Calculated properties

Sr3ZnHF7 in #38 was studied in HSE06@PBE, where its calculated electronic band gap equals 4.2 eV.
ZnSiN2 (zinc silicon nitride) in #156 (biaxially strained by +1.2% in the (0001) plane) was studied in GW (G0W0 from PBE), where its calculated electronic band gap equals 1.6 eV.
Within DFT (PBEsol), LuTaO4 (lutetium tantalate) in #7 is found to have a calculated electronic band gap of 3.5 eV.
NaTaN2 in #166 (biaxially strained by +1.5% in the (0001) plane) was studied in DFT (r2SCAN), where its calculated electronic band gap equals 1.7 eV.
PtPd2 in I4/mmm (+2% uniaxial strain along [100]) was studied in DFT (PBE), where its calculated electronic band gap equals 0.0 eV.
Within HSE06@PBE, BiSbSeTe2 in #160 (ε_[0001] = -1.2%, uniaxial) (remark: doubtful: the step to a band edge, which was taken from another method's bands, may not hold here) is found to have a calculated electronic band gap of 0.0 eV.
rock-salt CrN in Fm-3m was studied in revTPSS (remark: not the ground state), where its calculated electronic band gap equals 0.0 eV.
Zr3N4 (zirconium(IV) nitride) in #220 was studied in HSE06@PBE, where its calculated electronic band gap equals 2.7 eV. Experiment gives Zr3N4 (cubic (c-Zr3N4), I-43d) a band gap of 1.6 eV.